DFT results

compound	space group	system	method	result
AlSiCN	R3m	temperature: 300, grain: 20, mass of: C, mass: 14.0	Boltzmann equation in r2SCAN, with C's mass set to 14	Tr(κph)/3 at T = 300 K from the phonon Boltzmann equation at the r2SCAN level, with one atomic species assigned a different mass 256.28 W/mK; maximum directional κL at 300 K from the r2SCAN phonon Boltzmann transport equation with one element's mass modified 273.85 W/mK; lattice thermal conductivity along the least conductive direction at 300 K (BTE, r2SCAN, one element's atomic mass modified) 221.12 W/mK; κL,max/κL,min at 300 K (r²SCAN, BTE, mass of one element modified) 1.24; κ_lat (avg., isotopically pure, 300 K, r2SCAN-BTE, mass of one element modified) 265.96 W/mK; average phonon linewidth-to-frequency ratio at 300 K from the r2SCAN Boltzmann transport equation with the mass of one element modified 0.16 %
Ni3 Pt7	C2/m	-	DFT (r2SCAN)	net spin moment 0.49 Bohr magnetons per atom